crystal, space group, functional, result
In15Bi, P-6m2, r²SCAN, nearest-neighbour spacing d(In–In) 3.33 Å; In–Bi nearest-neighbor distance 3.35 Å
KLiCoCl4, P21/m, r2SCAN+U+rVV10, Co–Cl nearest-neighbor distance 2.26 Å; Li–Cl nearest-neighbor distance 2.37 Å; K–Cl nearest-neighbor distance 3.06 Å
copper indium hafnium telluride (CuInHfTe3), Cmcm, r2SCAN+rVV10, Cu–Te nearest-neighbor distance 2.58 Å; Hf–Te nearest-neighbor distance 2.89 Å; In–Te nearest-neighbor distance 3.35 Å
PdVTe2, Pmna, r2SCAN+rVV10, Pd–Te nearest-neighbor distance 2.60 Å; Pd–V nearest-neighbor distance 2.78 Å